Computed values

moly disilicide, thin film exposing the (001) face, about 8 Å thick, with As for the outermost Si / DFT (PBEsol) / WF 4.76 eV
CoAg in P-6m2, (11-20) surface plane, 4.1 Å film / DFT (PBE) / WF 4.38 eV
IrCuAl4 in R-3m, (11-20) surface plane, 6.2 Å film / DFT (PBE) / WF 4.46 eV
1T-TiSe2 in P-3m1, sheet, 2 layers / DFT (r2SCAN) / WF 5.49 eV
Zr3TaTe8 in P2/m, sheet, 2 layers / PW91 / WF 4.65 eV
FeB-type titanium monosilicide in Pnma, (1 0 0) surface plane, 12.9 Å film / DFT (PBEsol) / WF 2.98 eV
nickel disilicide in Fm-3m, (1 1 0) surface plane, 3.8 Å film / DFT (r2SCAN) / WF 4.52 eV; vs measured: NiSi2 (Fm-3m): work function = 5.03 eV
NaMnP in P4/nmm, (1 0 0) surface plane, 3.8 Å film / DFT-LDA / WF 2.67 eV